Q: What does HSE06 give for a neutral missing Se atom (site 1 of 3) in ordered PtS0.5Se0.75Te0.75 in Pm (24 atoms/cell)?
A: The DOS within ~0.4 eV of E_F is 0.215 states/eV per atom.

Q: What does HSE06 give for KInTe2 in I4/mcm?
A: The calculated band gap E_g is 1.83 eV.

Q: What does optPBE-vdW give for TiPt2Ga in Pmmn?
A: The DOS within ~0.4 eV of E_F is 0.591 states/eV per atom.

Q: What does rMS-RPBEl give for Ni5AsTe2 in I4/mmm?
A: The DOS within ~0.2 eV of E_F is 0.679 states/eV per atom.